We ran hybrid DFT (HSE06) on H_i near the a-HfO₂/a-Al₂O₃ interface (distance to interface 2 = 0.3 Å, in a-Al₂O₃, CN(O) = 1 at q = +1, CN(Hf) = 2 at q = -1) (remark: one site in one model; a metastable level; its depth differs with its charge; this method missed its lab check; includes rebonding) and found that its vertical charge transition level above the VBM of amorphous HfO₂ (charge 0 → +1) is 0.41 eV, its reorganisation energy released in charge state +1 after vertical charge transition from 0 is 4.77 eV and its mass-weighted displacement ΔQ between charge states +1 and 0 is 6.7 amu^½ Å.